hydroxyl-terminated MgO(111) with 13.1 bridging OH groups per square nanometer, Cl atom (bonded to Si; accepting 2 H bonds from O; Cl-Si 2.25 Å) of intact adsorbed SiH2Cl2, adsorbate coverage of 1.09 per nm² by r2SCAN+rVV10 (remark: at best metastable, as a reacted form is lower; a bond of the surface opens) → minimum H···A hydrogen-bond distance with this atom as acceptor A and O as donor 2.21 Å, height above the topmost non-hydrogen atom of the adsorbate-free surface 2.7 Å